r²SCAN+rVV10 gives CsKNaBi in P3̄m1, trigonal an electron effective mass in the ab plane of 0.12 m0 and an electron effective mass m_e* along the c direction of 0.19 m0.
DFT-r2SCAN predicts that NaSeO₂Cl in P2₁/m, monoclinic has an electron effective mass along b of 0.21 m0, an electron effective mass m_e* at 10° from c of 1.9 m0 and a m_e* (10° from a*) of 13 m0.